At the r²SCAN on HSE06 geometries level, the Ga–Li complex (GaAl–LiAl) in wurtzite AlN (charge 0, spin 1, about Cs symmetry, nucleus: Li with 4 N at 1.90 to 2.27 Å, part of the defect, 2.21 Å from the atom with the most spin) shows a ⁷Li isotropic hyperfine coupling constant of -10.1 MHz, an axial component b of the ⁷Li hyperfine tensor (A∥ = A_iso + 2b) of -1.28 MHz, a CQ(⁷Li) of 0.40 MHz and a net spin within the atom's Voronoi cell of 0.056 electrons. According to PBEsol on HSE06 geometries, a Li substitutional on Ga (LiGa) in β-Ga2O3 [C2/m, #12] (charge 0, spin 1, on the Ga site with 4 O at a mean 1.84 Å, about C1 symmetry, nucleus: Li with 4 O at 1.81 to 1.97 Å, part of the defect, 1.97 Å from the atom with the most spin) has a ⁷Li isotropic hyperfine coupling constant of -2.56 MHz, an axial component b of the ⁷Li hyperfine tensor (A∥ = A_iso + 2b) of -0.97 MHz, a CQ(⁷Li) of 0.14 MHz and a net spin within the atom's Voronoi cell of -0.006 electrons. At the DD-PBE0 on HSE06 geometries level, the C–Li complex (C_O–Li_i) in α-quartz SiO2 (charge 0, spin 1/2, about C1 symmetry, nucleus: Li with 4 O at 1.74 to 2.16 Å, part of the defect, 4.69 Å from the atom with the most spin) shows a ⁷Li isotropic hyperfine coupling constant of -0.07 MHz, an axial component b of the ⁷Li hyperfine tensor (A∥ = A_iso + 2b) of 0.27 MHz, a CQ(⁷Li) of 0.30 MHz and a net spin within the atom's Voronoi cell of 0.000 electrons. At the r²SCAN on HSE06 geometries level, the Li–Sn complex (LiZn–SnGa) in InGaZnO4 [P2/m, #10] (Ga and Zn ordered in rows, charge +1, spin 1/2, about C1 symmetry, nucleus: Li with 4 O at 1.91 to 2.14 Å, part of the defect, 2.14 Å from the atom with the most spin) shows a ⁷Li isotropic hyperfine coupling constant of -2.25 MHz, an axial component b of the ⁷Li hyperfine tensor (A∥ = A_iso + 2b) of 1.58 MHz, a CQ(⁷Li) of -0.14 MHz and a net spin within the atom's Voronoi cell of -0.004 electrons.